First-principles data

Within LDA, AlGa₃SeS₃ [P3m1] is found to have an orientationally averaged effective hole mass (harmonic average) of 0.373 mₑ.